Within HSE06 (partly with r2SCAN force constants) + T-matrix and Boltzmann transport, an interstitial Fe atom (Fe_i) in MgO in Fm-3m (charge +3, 5 unpaired electrons, no free-carrier scattering, 1e20 defects/cm³, 300 K, relaxation-time approximation) (remark: the same calculation in r2SCAN missed its lab check on dopants that give free carriers; the defect's scattering is probably a little low; leaves out scattering by the defect's spin or reorientation) is found to have a phonon frequency (below which 50% of the heat is carried) of 6.1 THz and a phonon mean free path (below which 50% of the heat is carried) of 19 nm.
Copper substituting for boron in BN in F-43m (charge state -1, 1 unpaired electron, free-carrier scattering neglected, defect concentration 1 × 10²⁰ cm⁻³, T = 300 K, RTA) was studied in HSE06 (partly with r2SCAN force constants) + T-matrix and Boltzmann transport (remark: the same calculation in r2SCAN missed its lab check on dopants that give free carriers; the defect's scattering is probably a little low; leaves out scattering by the defect's spin or reorientation; rough, as its electronic state depends on the k-points; the force constants are rough), where its phonon frequency (below which 50% of the heat is carried) equals 9.9 THz and its phonon mean free path (below which 50% of the heat is carried) equals 63 nm.
A C-on-Zn substitution (C_Zn) in TeZn in F-43m (neutral, 1e20 defects/cm³, 300 K, relaxation-time approximation) was studied in HSE06 (partly with r2SCAN force constants) + T-matrix and Boltzmann transport (remark: the same calculation in r2SCAN missed its lab check; from a small supercell, whose images affect the defect strongly), where its phonon frequency (below which 50% of the heat is carried) equals 0.92 THz and its phonon mean free path (below which 50% of the heat is carried) equals 180 nm.
Ir on C's site in C in Fd-3m (charge -1, no free-carrier scattering, 1e20 defects/cm³, 300 K, relaxation-time approximation) was studied in HSE06 (partly with r2SCAN force constants) + T-matrix and Boltzmann transport (remark: the same calculation in r2SCAN missed its lab check on dopants that give free carriers; from a small supercell, whose images affect the defect strongly; the force constants are rough), where its phonon frequency (below which 50% of the heat is carried) equals 14 THz and its phonon mean free path (below which 50% of the heat is carried) equals 95 nm.
A Mo-on-Al substitution (Mo_Al) in wurtzite AlN (charge -1, 4 unpaired electrons, no free-carrier scattering, 1e20 defects/cm³, 300 K, relaxation-time approximation) was studied in r2SCAN + T-matrix and Boltzmann transport (remark: this method missed its lab check on dopants that give free carriers; the defect's scattering is probably a little low; leaves out scattering by the defect's spin or reorientation; rough, as an atom is too loosely held to be harmonic), where its phonon frequency (below which 50% of the heat is carried) equals 6.7 THz and its phonon mean free path (below which 50% of the heat is carried) equals 50 nm.
An interstitial Mg atom (Mg_i) in corundum-type Ga2O3 (charge +2, no free-carrier scattering, 1e20 defects/cm³, 300 K, relaxation-time approximation) was studied in PBEsol (partly with r2SCAN force constants) + T-matrix and Boltzmann transport (remark: the same calculation in r2SCAN missed its lab check on dopants that give free carriers; the defect's scattering is probably a little low), where its phonon frequency (below which 50% of the heat is carried) equals 2.2 THz and its phonon mean free path (below which 50% of the heat is carried) equals 60 nm.
A Sr-on-Zn substitution (Sr_Zn) in wurtzite OZn in P63mc (neutral, 1e20 defects/cm³, 300 K, relaxation-time approximation) was studied in HSE06 (partly with r2SCAN force constants) + T-matrix and Boltzmann transport (remark: the same calculation in r2SCAN missed its lab check), where its phonon frequency (below which 50% of the heat is carried) equals 2.1 THz and its phonon mean free path (below which 50% of the heat is carried) equals 85 nm.
Within r2SCAN + T-matrix and Boltzmann transport, Fe on Al's site in zinc-blende AlP in F-43m (neutral, 5 unpaired electrons, 1e20 defects/cm³, 300 K, relaxation-time approximation) (remark: this method missed its lab check; leaves out scattering by the defect's spin or reorientation) is found to have a phonon frequency (below which 50% of the heat is carried) of 2.4 THz and a phonon mean free path (below which 50% of the heat is carried) of 240 nm.